Computed values

Calculations on the aqueous cleavage of the Si-N bond of Si(OH)2-NH in the ring Si(OH)2NH(SiH2NH)3 (a cluster model of silicon nitride) by water (helped by H3PO4) (3 further explicit waters, etchant at 1 mol/L, associative path) with ωB97M-V/SMD//B3LYP-D4 (remark: this method missed its lab check) yield an electronic energy of the product complex relative to the separated reactants of -100.1 kJ/mol.
With ωB97M-V/SMD//B3LYP-D4, we obtain for the aqueous cleavage of the In-O bond of [In(OH)3-OSi(OH)3]⁻ (a cluster model of a silicate of In) by H2O2 (keeping its O-O bond) (1 M etchant, 3 more waters treated explicitly, bond from the metal to the incoming group forms first) (remark: this method missed its lab check; includes the metal's uptake of water; the metal may hold too few waters; forms with a further bridge, which can be much lower, were left out) an electronic energy of the product complex relative to the separated reactants of -62.7 kJ/mol.
With ωB97M-V/SMD//B3LYP-D4, we obtain for the rupture of the silicon-silicon bond in SiH(OSiH₃)(SiH₃)-SiH₃ (a molecular model of native oxide on Si) on attack by the OH⁻ ion in water (extra explicit waters: 3, etchant: 1 M, mechanism: associative) (remark: this method missed its lab check) an electronic energy of the product complex relative to the separated reactants of -171.9 kJ/mol.
Calculations on Si–N bond cleavage by F⁻ in the silicon nitride cluster model Si(NHSiH₃)(NH₂)₂-NHSiH₃ in aqueous solution (extra explicit waters: 3, etchant: 1 M, mechanism: associative) with ωB97M-V/SMD//B3LYP-D4 (remark: this method missed its lab check) yield an electronic energy of the product complex relative to the separated reactants of -65.6 kJ/mol.
With ωB97M-V/SMD//B3LYP-D4, we obtain for HCl-induced Al–O bond scission in Al(OH)₂(H₂O)-OSi(OH)₃ (a cluster representing aluminum silicate) in water (route starting with metal binding of the new group, in 1 M pre-associated etchant with 3 extra explicit solvent waters) (remark: this method missed its lab check; includes the metal's uptake of water; the metal may hold too few waters; forms with a further bridge, which can be much lower, were left out) an electronic energy of the product complex relative to the separated reactants of -77.2 kJ/mol.
With ωB97M-V/SMD//B3LYP-D4, we obtain for the aqueous cleavage of the Si-O bond of SiF2-O in the ring SiF2O(SiH2O)4 (a cluster model of SiO2) by water (helped by H3PO4) (extra explicit waters: 3, etchant: 1 M, mechanism: associative) (remark: this method missed its lab check) an electronic energy of the product complex relative to the separated reactants of -43.3 kJ/mol.
With ωB97M-V/SMD//B3LYP-D4, we obtain for the aqueous cleavage of the Si-N bond of Si(NHSiH3)2F-NHSiH3 (a cluster model of silicon nitride) by HF (3 further explicit waters, etchant at 1 mol/L, associative path) (remark: this method missed its lab check) an electronic energy of the product complex relative to the separated reactants of -103.2 kJ/mol.
With ωB97M-V/SMD//B3LYP-D4, we obtain for the reaction in water in which peracetic acid oxidizes the Si–Si bond of SiH₂(OH)–SiH(SiH₃)₂ (a molecular model of silicon) (reactants plus 3 explicit H2O, etchant conc. 1 M, multistep oxidative route) (remark: this method missed its lab check) an electronic energy of the product complex relative to the separated reactants of -564.3 kJ/mol.
Calculations on the breaking of the Sc-O bond in a cluster model of Sc₂O₃, Sc(OH)₂(H₂O)-OSc(OH)₂(H₂O), by aqueous H₂O₂ along a pathway that preserves the latter's O-O bond (1 M etchant, 3 more waters treated explicitly, bond from the metal to the incoming group forms first) with ωB97M-V/SMD//B3LYP-D4 (remark: this method missed its lab check; includes the metal's uptake of water; the metal may hold too few waters; forms with a further bridge, which can be much lower, were left out) yield an electronic energy of the product complex relative to the separated reactants of -131.4 kJ/mol.
Calculations on the wet-etch step in which aqueous F⁻ breaks the Si-Ge bond of the SiGe cluster model Si(GeH₃)(OH)₂-GeH₃ (extra explicit waters: 3, etchant: 1 M, mechanism: associative) with ωB97M-V/SMD//B3LYP-D4 (remark: this method missed its lab check) yield an electronic energy of the product complex relative to the separated reactants of -132.1 kJ/mol.
With ωB97M-V/SMD//B3LYP-D4, we obtain for Ge–Si bond oxidation by peracetic acid in water (Ge(GeH₃)(SiH₃)(OH)–SiH₃ cluster model of SiGe) (reactants plus 3 explicit H2O, etchant conc. 1 M, multistep oxidative route) (remark: this method missed its lab check) an electronic energy of the product complex relative to the separated reactants of -498.7 kJ/mol.
With ωB97M-V/SMD//B3LYP-D4, we obtain for the aqueous cleavage of the Si-O bond of SiF3-OSiH3 (a cluster model of SiO2) by HF2⁻ with NH4⁺ (3 further explicit waters, etchant at 1 mol/L, its parts already together, associative path) (remark: this method missed its lab check) an electronic energy of the product complex relative to the separated reactants of -116.9 kJ/mol.